Simulation summary

Calculations on ordered InP0.4As0.6 (space group Cm) with GFN1-xTB (tight binding) yield a GH of 18.42 GPa and an aggregate Young's modulus Y (VRH) of 50.00 GPa.

Calculations on CdMn2O4 (cadmium manganite) (space group Fddd) with MACE-MPA-0 (machine-learned potential) (remark: doubtful) yield a GH of 41.54 GPa, an aggregate Young's modulus Y (VRH) of 111.5 GPa, a Hill-averaged Poisson ratio of 0.343, a speed of sound (longitudinal, polycrystalline) of 5.678 km s⁻¹, a transverse acoustic velocity vT in polycrystalline form of 2.779 km s⁻¹ and a θD from elastic constants of 399.1 K.

Calculations on ReCoTa (space group P3m1) with MACE-MPA-0 (machine-learned potential) yield a GH of 58.41 GPa, an aggregate Young's modulus Y (VRH) of 162.4 GPa, a second-order elastic constant C11 of 355.2 GPa, a second-order elastic constant C12 of 200.5 GPa, a second-order elastic constant C13 of 173.9 GPa and a second-order elastic constant C33 of 405.3 GPa.

Calculations on Cd2Pt (space group Fm-3m) with PET-OMat-S (machine-learned potential) yield a GH of 11.33 GPa, an aggregate Young's modulus Y (VRH) of 32.49 GPa, a second-order elastic constant C11 of 95.42 GPa, a second-order elastic constant C12 of 75.31 GPa, a second-order elastic constant C44 of 12.27 GPa and a Hill-averaged Poisson ratio of 0.434.

With EAM (force field), we obtain for L10 NiPt (space group P4/mmm) a GH of 57.15 GPa, an aggregate Young's modulus Y (VRH) of 157.5 GPa, a second-order elastic constant C11 of 301.1 GPa, a second-order elastic constant C12 of 155.0 GPa, a second-order elastic constant C13 of 195.6 GPa and a second-order elastic constant C33 of 239.7 GPa.

Calculations on InTe (indium monotelluride) (space group P6_3/mmc) (at the lattice parameters of InSe) with PBE+D3(BJ) (remark: doubtful) yield a GH of 19.87 GPa, an aggregate Young's modulus Y (VRH) of 53.69 GPa, a second-order elastic constant C11 of 81.50 GPa, a second-order elastic constant C12 of 43.62 GPa, a second-order elastic constant C13 of 43.47 GPa and a second-order elastic constant C33 of 125.8 GPa.

Calculations on spinel zinc indate (space group Fd-3m) with DFT (PBE) yield a GH of 57.75 GPa, an aggregate Young's modulus Y (VRH) of 151.6 GPa, a second-order elastic constant C11 of 194.6 GPa, a second-order elastic constant C12 of 104.8 GPa and a second-order elastic constant C44 of 68.36 GPa.

With PET-OMAD-S (machine-learned potential), we obtain for ZnSn4Se5 (space group I4/mmm) a GH of 19.20 GPa, an aggregate Young's modulus Y (VRH) of 50.71 GPa, a second-order elastic constant C11 of 76.17 GPa, a second-order elastic constant C12 of 50.00 GPa, a second-order elastic constant C13 of 14.32 GPa and a second-order elastic constant C33 of 114.0 GPa.

Calculations on CuCo (space group Pm-3m) with MEAM (force field) yield a GH of 42.04 GPa, an aggregate Young's modulus Y (VRH) of 115.7 GPa, an energy per atom referenced to the C2/m structure of 142.5 meV atom⁻¹ and a Hill-averaged Poisson ratio of 0.376.

With PET-MAD-S 1.6 (machine-learned potential), we obtain for LuYF6 (space group P2/m) a GH of 40.57 GPa, an aggregate Young's modulus Y (VRH) of 105.2 GPa, a Hill-averaged Poisson ratio of 0.297, a speed of sound (longitudinal, polycrystalline) of 5.039 km s⁻¹, a transverse acoustic velocity vT in polycrystalline form of 2.709 km s⁻¹ and a θD from elastic constants of 372.0 K.

With SevenNet-0 (machine-learned potential), we obtain for MnTiO4 (space group Cmmm) a GH of 80.13 GPa and an aggregate Young's modulus Y (VRH) of 210.6 GPa.

With PET-OMat-S (machine-learned potential), we obtain for AlCuPt (space group P3m1) a GH of 48.46 GPa, an aggregate Young's modulus Y (VRH) of 130.7 GPa, a second-order elastic constant C11 of 192.8 GPa, a second-order elastic constant C12 of 110.0 GPa, a second-order elastic constant C13 of 108.7 GPa and a second-order elastic constant C33 of 265.1 GPa.

With DFT (LDA), we obtain for rock-salt magnesium sulfide (space group Fm-3m) a GH of 56.86 GPa, an aggregate Young's modulus Y (VRH) of 137.3 GPa, a second-order elastic constant C11 of 161.6 GPa, a second-order elastic constant C12 of 36.73 GPa and a second-order elastic constant C44 of 53.43 GPa.

In experiments on HgS (F-43m), the C11 is 81.3 GPa (cubic), the C12 is 62.2 GPa (β, 300 K) and the C44 is 26.4 GPa (β, 300 K). With SevenNet-0 (machine-learned potential), we obtain for β-HgS (space group F-43m) a GH of 8.35 GPa, an aggregate Young's modulus Y (VRH) of 23.59 GPa, a second-order elastic constant C11 of 50.88 GPa, a second-order elastic constant C12 of 42.07 GPa, a second-order elastic constant C44 of 12.79 GPa and a Hill-averaged Poisson ratio of 0.413.

Calculations on InGa2P2As (space group Imm2) with DFT (PBE) yield a GH of 39.16 GPa and an aggregate Young's modulus Y (VRH) of 97.77 GPa.

With MACE-MPA-0 (machine-learned potential), we obtain for TaSiC2 (space group R3m) a GH of 54.61 GPa, an aggregate Young's modulus Y (VRH) of 147.7 GPa, a second-order elastic constant C11 of 265.7 GPa, a second-order elastic constant C12 of 130.7 GPa, a second-order elastic constant C13 of 120.9 GPa and a second-order elastic constant C33 of 225.1 GPa.